## one scandium atom on an unsupported 1H-phase NbS₂ monolayer with one sulfur vacancy on the upper side, deposited from above, final relaxed position
rev-vdW-DF2 results
Sc Bader charge: 1.57 e
site-projected moment of Sc (Hirshfeld scheme): 0.00 Bohr magnetons
total spin moment of the cell: 0 Bohr magnetons
d_min(Sc–S): 2.33 Å
d_min(Sc–Nb): 3.27 Å